TmNiSb [F-43m], vacancy: Ni
functional: two-component LDA, unrelaxed
positron lifetime with Ni missing: 195 ps